First-principles data

* SiHF3 adsorbate on the Co/Si-terminated CoSi(100) facet: rev-vdW-DF2 (remark: this method missed its lab check on binding energies) harmonic ΔG_ads at 200 °C, 10 Pa 0.02 eV, harmonic ΔG_ads at 300 °C, 10 Pa 0.26 eV, harmonic ΔG_ads at 400 °C, 10 Pa 0.50 eV
* AlF/Ru(0001): RPBE//rev-vdW-DF2 (remark: the same calculation in rev-vdW-DF2 missed its lab check on binding energies) harmonic ΔG_ads at 200 °C, 10 Pa -1.39 eV, harmonic ΔG_ads at 300 °C, 10 Pa -1.17 eV, harmonic ΔG_ads at 400 °C, 10 Pa -0.94 eV
* MoOCl4 adsorbed on Mo/Si-terminated tetragonal MoSi2(110): rev-vdW-DF2 (remark: this method missed its lab check on binding energies) harmonic ΔG_ads at 200 °C, 10 Pa -3.56 eV, harmonic ΔG_ads at 300 °C, 10 Pa -3.28 eV, harmonic ΔG_ads at 400 °C, 10 Pa -3.01 eV
* Ir(cod)Cp adsorbed on Ir(211), cod: 1,5-cyclooctadiene: r2SCAN+rVV10//rev-vdW-DF2 (remark: the same calculation in rev-vdW-DF2 missed its lab check on binding energies) harmonic ΔG_ads at 200 °C, 10 Pa -1.19 eV, harmonic ΔG_ads at 300 °C, 10 Pa -0.90 eV, harmonic ΔG_ads at 400 °C, 10 Pa -0.61 eV
* CHCCHCHCCH/W(110): r2SCAN+rVV10//rev-vdW-DF2 (remark: the same calculation in rev-vdW-DF2 missed its lab check on binding energies) harmonic ΔG_ads at 200 °C, 10 Pa -7.86 eV, harmonic ΔG_ads at 300 °C, 10 Pa -7.52 eV, harmonic ΔG_ads at 400 °C, 10 Pa -7.18 eV
* surface-bound SiCl3I on silicon-terminated CoSi2(111): r2SCAN+rVV10//rev-vdW-DF2 (remark: the same calculation in rev-vdW-DF2 missed its lab check on binding energies) harmonic ΔG_ads at 200 °C, 10 Pa 0.78 eV, harmonic ΔG_ads at 300 °C, 10 Pa 1.04 eV, harmonic ΔG_ads at 400 °C, 10 Pa 1.28 eV
* BH2Br/Mo(321): rev-vdW-DF2 (remark: this method missed its lab check on binding energies; some starts fell apart, so it may be short-lived) harmonic ΔG_ads at 200 °C, 10 Pa -1.69 eV, harmonic ΔG_ads at 300 °C, 10 Pa -1.43 eV, harmonic ΔG_ads at 400 °C, 10 Pa -1.17 eV
* surface-bound Al(CH3)2Cl on aluminum-terminated Al3Ta(110): optB88-vdW//rev-vdW-DF2 (remark: the same calculation in rev-vdW-DF2 missed its lab check on binding energies) harmonic ΔG_ads at 200 °C, 10 Pa -0.09 eV, harmonic ΔG_ads at 300 °C, 10 Pa 0.19 eV, harmonic ΔG_ads at 400 °C, 10 Pa 0.47 eV
* CH3NCH2 adsorbed at the Ni-terminated (100) face of δ-Ni2Si, with axes b < a < c: optB88-vdW//rev-vdW-DF2 (remark: the same calculation in rev-vdW-DF2 missed its lab check on binding energies) harmonic ΔG_ads at 200 °C, 10 Pa -0.26 eV, harmonic ΔG_ads at 300 °C, 10 Pa -0.01 eV, harmonic ΔG_ads at 400 °C, 10 Pa 0.23 eV
* surface-bound CH3CCH on silicon-terminated NbSi2(10-12): optB88-vdW//rev-vdW-DF2 (remark: the same calculation in rev-vdW-DF2 missed its lab check on binding energies) harmonic ΔG_ads at 200 °C, 10 Pa -1.16 eV, harmonic ΔG_ads at 300 °C, 10 Pa -0.88 eV, harmonic ΔG_ads at 400 °C, 10 Pa -0.61 eV
* N(CH3)3 adsorbed on Rh(111): optB88-vdW//rev-vdW-DF2 (remark: the same calculation in rev-vdW-DF2 missed its lab check on binding energies) harmonic ΔG_ads at 200 °C, 10 Pa -0.11 eV, harmonic ΔG_ads at 300 °C, 10 Pa 0.14 eV, harmonic ΔG_ads at 400 °C, 10 Pa 0.40 eV
* atomic Br adsorbed on Si-terminated C49-TiSi2(021) (axes a < c < b): rev-vdW-DF2 (remark: this method missed its lab check on binding energies) harmonic ΔG_ads at 200 °C, 10 Pa -2.29 eV, harmonic ΔG_ads at 300 °C, 10 Pa -2.08 eV, harmonic ΔG_ads at 400 °C, 10 Pa -1.87 eV
* SiH3OC(CH3)(CHC(CH3)(O)) adsorbed on Ru/Si-terminated CsCl-type RuSi(110): rev-vdW-DF2 (remark: this method missed its lab check on binding energies; a lower, chelated state may have been missed) harmonic ΔG_ads at 200 °C, 10 Pa -0.66 eV, harmonic ΔG_ads at 300 °C, 10 Pa -0.33 eV, harmonic ΔG_ads at 400 °C, 10 Pa 0.01 eV
* AlH(N(CH3)2)2 adsorbate on the Al/Sc-terminated Al3Sc(111) slab: r2SCAN+rVV10//rev-vdW-DF2 (remark: the same calculation in rev-vdW-DF2 missed its lab check on binding energies) harmonic ΔG_ads at 200 °C, 10 Pa -0.81 eV, harmonic ΔG_ads at 300 °C, 10 Pa -0.52 eV, harmonic ΔG_ads at 400 °C, 10 Pa -0.24 eV